Calculated properties

Ru(0001), with a quarter layer of O in hcp hollows (2×2), band of the bend of CH bonded to two C and Pt (mixed with the C-C stretch of CH bonded to two C and Pt; the 5th highest in wavenumber of 7 such; one mode per cell) at the reacting site after the step Pt(MeCp)Me3 → Pt(MeCp)Me2* + Me*, 1.0 nm² cell by rev-vdW-DF2 (remark: not checked against measurements; the product may have lower forms) → out-of-plane IR intensity per cell 0.0 km/mol
dissociation of adsorbed AlH(Me-amd) into adsorbed AlH and adsorbed Me-amd on Co(0001), Me-amd: N,N'-dimethylacetamidinate by harmonic transition-state theory on rev-vdW-DF2 (remark: this method missed its lab check on barriers) → base-10 logarithm of the forward reaction rate constant in s⁻¹ at 200 °C 0.1, base-10 logarithm of the forward reaction rate constant in s⁻¹ at 300 °C 1.8, base-10 logarithm of the forward reaction rate constant in s⁻¹ at 400 °C 2.9, log10 kb (s⁻¹ per site, unit coverages) at 300 °C 10.2
vitreous GeS2, one CO molecule, bottleneck of one cell, d(center–nearest atom) = 2.21 Å in the unperturbed host, guest–host d_min = 2.79 Å for C···S by rev-vdW-DF2 on r²SCAN+rVV10 geometries (remark: not checked against measurements; a learned potential made the glass) → activation energy for permeation, from the gas phase to the top of the easiest path through the glass 0.51 eV, diffusion barrier (highest point on the lowest-barrier path through the glass, relative to the lowest-energy site) 0.77 eV
cubic TiC (space group Fm-3m), S bound to the C vacancy, S neighboring 6 Ti, incl. C vacancy formation, μ_S from S2(g), μ_C from pure C by r2SCAN (remark: not checked against measurements) → solution energy without ZPE correction -0.89 eV, heat of solution with zero-point correction -0.84 eV
bare monoclinic ZrO2(001), O atom (in ClMoO2; bonded to Mo, and to Zr of the surface; O-Mo 1.77 Å, O-surface Zr 2.20 Å) of reacted MoO2Cl2 (split into ClMoO2 (on O and Zr) and Cl (on Zr)), coverage 0.93 per nm² by PBEsol ΔSCF on r²SCAN+rVV10 geometries (remark: not checked against measurements; the surface is metastable, as it has a lower form; other products may be lower) → O 1s binding energy minus that of O bonded to Mo in gaseous MoO2Cl2 -2.19 eV
wurtzite ZnO, Ag_Zn-S_O, charge 0, spin 1/2, about C3v symmetry, nucleus: S with 3 Zn at 2.27 Å and 1 Ag at 2.32 Å, part of the defect, 2.32 Å from the atom with the most spin by HSE06 (remark: the isotropic part lacks core polarization) → smallest-magnitude principal component of A(³³S) 14.2 MHz, principal component of A(³³S) with the second-largest magnitude 14.2 MHz, ³³S HFC tensor principal component (largest in magnitude) 114 MHz
the reaction Hf(CH3)2(NH3)Cp2* → Hf(CH3)2Cp2* + NH3* on Hf/N-terminated HfN(100) by RPBE//rev-vdW-DF2 (remark: this method puts whole depositions too far uphill; an adsorbate's ring lies on the surface, and has nearly left its metal; an adsorbed state has a lower form, perhaps behind a barrier) → energy of reaction with all species adsorbed separately -0.90 eV
amorphous InGaO_x (In/Ga = 1/2), O atom (neighbours Ga at 1.92 Å (which has 5 O), In at 2.13 Å (6 O), In at 2.14 Å (6 O), In at 2.38 Å (6 O)), pristine, quenched model 3 by HSE06 ΔSCF on r²SCAN geometries (remark: not checked against measurements; a learned potential made the glass) → core-electron binding energy shift ΔCEBE of O 1s from the O mean in the defect-free film -0.47 eV
cubic CoSi2 (space group Fm-3m), randomly distributed substitutional Al on Si sites, Si-site fraction 18%, overall site fraction 12.1/100, no phonons, direction-averaged by LDA + Kubo-Greenwood on PBEsol geometries → residual resistivity ρ0 13.4 micro-ohm cm, specific residual resistivity of the defects ρ0/c 1.1 μΩ cm per % of sites
gas-phase reaction SiF3OH + H2O → SiF2(OH)2 + HF by transition-state theory with Eckart tunneling on ωB97M-V//ωB97X-D3(BJ) (remark: this method missed its lab check on rates) → log10 k_HPL at 100 °C (k in cm³/molecule/s) -26.9, log10 k_HPL at 200 °C (k in cm³/molecule/s) -24.3, log10 k_HPL at 300 °C (k in cm³/molecule/s) -22.5, log10 k_HPL at 400 °C (k in cm³/molecule/s) -21.2
COOH on CH2CHCHCH2-precovered Mo(110) (1.8 CH2CHCHCH2/nm²), 1.12 nm² surface supercell by rev-vdW-DF2 (remark: this method missed its lab check on clean surfaces; the layer has a lower arrangement that the search missed) → formation energy w.r.t. H2O(g) + CH4(g) + H2(g) 0.49 eV, weakening of adsorption relative to the clean surface (positive if weaker) -0.06 eV
thermal ALD of Ir on Ir(100) from Ir(CH2CHCH2)3, then O2, doses: 10 Pa for 2 s then 100 Pa for 10 s, with 5 s purges by a mean-field microkinetic model on optB88-vdW//rev-vdW-DF2 (worse than guessing on published processes) (remark: this model missed its lab check; the model has no sink for the precursor's carbon, so any that stays limits growth; etching; that may be false, as this functional puts deposition too far uphill; the outcome rests on a by-product's vapour pressure, which is very unsure; etching may be this functional's error) → net Ir growth per cycle at 400 °C -0.82 atoms/nm²